compound	system	functional	remark	result
gas-phase dissociative ionization e⁻ + TiCp(NH2) → Ti(NH2) + Cp⁺ + 2 e⁻	-	r2SCAN-D4//ωB97X-D3(BJ)	not checked against measurements	thermodynamic threshold (T = 0 K) 12.44 eV
amorphous Si₃N₄ surface with 4.3 NH₂ nm⁻² and 4.3 NH nm⁻²	reaction [C2H3O2]* + Mo(PhEt)2 → [C2H3O2]Mo(PhEt)* + PhEt (Mo(PhEt)2 = bis(ethylbenzene)molybdenum) at a full inhibitor layer of acetic acid (bound by AcOH + NH2* → C2H3O2* + NH3; 4.3 per nm²), 1.16 nm² cell, gas at 10 Pa	transition-state theory on rev-vdW-DF2//r2SCAN+rVV10	not checked against measurements; crowded by its periodic images; from a constrained structure, not a true saddle; its edge-sharing tetrahedra may be unusually reactive; one patch of a glass that a learned potential made; the slab has a lower form; the top may be a constrained point on the way into the layer; with estimated vibrations	Ea(from adsorbed state, 250 °C) in the Arrhenius rate law 2.39 eV; log10 of the forward rate constant from the adsorbed state (s⁻¹) at 250 °C -11.5
reaction Ru(EtCp)* + H* → Ru* + EtCpH* on Ru/Si-terminated CsCl-type RuSi(110)	EtCpH: 1-ethylcyclopentadiene	rev-vdW-DF2	the saddle has no imaginary mode on a rigid slab; close to its periodic image, so may depend on the cell's size; the saddle is only one stage's, and another may be higher; the barrier may be too low, as DFT didn't follow the whole path; DFT didn't follow the whole path	Ru–C distance in the transition state, breaking bond 3.38 Å; TS C···H distance (bond formation) 1.10 Å; transition-state net Bader charge of the adsorbate -1.45 e; zero-point energy correction to the forward activation energy 0.06 eV
reaction FeH(g) + e⁻ → Fe⁺(g) + H⁻(g) + e⁻	-	PBE0-D3(BJ)//ωB97X-D3(BJ)	not checked against measurements; a ground state's spin is unsure	thermodynamic threshold (T = 0 K) 9.09 eV
m-hafnium oxide	tin incorporated on the hafnium sublattice, charge -1, spin 1/2, about C1 symmetry, nucleus: O with 2 Hf at 2.01 to 2.10 Å and 1 Sn at 2.06 Å, 2.06 Å from the atom with the most spin	HSE06	this charge is never the stable one	smallest-magnitude principal value of the ¹⁷O hyperfine tensor -53.9 MHz; oxygen-17 hyperfine interaction tensor eigenvalue with the middle absolute value -54.0 MHz; principal component of A(¹⁷O) with the largest absolute value -82.4 MHz; core-polarisation term of the isotropic ¹⁷O HFCC 6.90 MHz
gaseous In(SiH3)2	name: bis(silyl)indium	B2GP-PLYP-D3(BJ)//ωB97X-D3(BJ)	not checked against measurements	VIE 6.84 eV; adiabatic IE 5.95 eV; electron affinity at the fixed neutral geometry 1.24 eV; adiabatic EA 1.94 eV; vertical photodetachment energy of the anion 2.47 eV
W (110), bare	reaction MoCl5 → MoCl4* + Cl* at a full inhibitor layer of tris(dimethylamino)(methyl)silane (bound by SiMe(NMe2)3 → SiC5H15N2* + C2H6N*; 1.3 per nm²), less one molecule per cell,, 1.48 nm² cell	optB88-vdW//r2SCAN+rVV10	not checked against measurements; other bonds change too	reaction energy from the separated reactants to the adsorbed products -6.42 eV
H₃PO₄-induced Si–Si bond scission in the silicon model cluster SiH(SiH₃)₂–SiH₃ in the aqueous phase	3 further explicit waters, etchant at 1 mol/L, direct path with no adduct	r2SCAN-D4/SMD//B3LYP-D4	this method missed its lab check; the change with temperature is unreliable	log₁₀(k_TST/s⁻¹) per bond (80 °C, [etchant] = 1 M) -10.3; log₁₀(k_TST/s⁻¹) per bond (160 °C, [etchant] = 1 M) -7.9
gas-phase reaction Al(CH3CH(CH2)CH3)2Br → Al(CH3CH(CH2)CH3)Br + CH3CH(CH2)CH3	-	optB88-vdW//PBE0-D3(BJ)	not checked against measurements	molar enthalpy of reaction at 298 K 303.0 kJ mol⁻¹
gaseous Rh(EtCp)(CO)	name: carbonyl(ethylcyclopentadienyl)rhodium	binary-encounter-Bethe (BEB) theory on Hartree-Fock orbitals with an ωB97M-V threshold	not checked against measurements; Hartree-Fock's electronic state may differ from DFT's; a ground state's spin is unsure	electron-impact TICS at 8 eV 0.332 Å²; electron-impact TICS at 10 eV 0.988 Å²; electron-impact TICS at 12 eV 2.01 Å²; electron-impact TICS at 15 eV 4.10 Å²; electron-impact TICS at 20 eV 8.70 Å²; electron-impact TICS at 30 eV 16.0 Å²
the reaction BH3* → BH2* + H* on Mo(110) precovered with 1.7 (CH3)3CN per nm²	1.75 nm² cell	harmonic transition-state theory on rev-vdW-DF2	this method missed its lab check on clean surfaces' barriers	log10 k_fwd (s⁻¹) at 200 °C 10.8; log10 k_fwd (s⁻¹) at 300 °C 11.3; log10 k_fwd (s⁻¹) at 400 °C 11.7; log10 of the reverse rate constant in s⁻¹ at 300 °C, per site at unit coverages 7.6
H₂O/CoAl(110) with mixed Al/Co termination	-	r2SCAN+rVV10//rev-vdW-DF2	the same calculation in rev-vdW-DF2 missed its lab check on binding energies; the slab's lower magnetic state isn't used	free energy of adsorption with harmonic vibrational contributions at 200 °C and 10 Pa 0.58 eV; free energy of adsorption with harmonic vibrational contributions at 300 °C and 10 Pa 0.79 eV; free energy of adsorption with harmonic vibrational contributions at 400 °C and 10 Pa 0.99 eV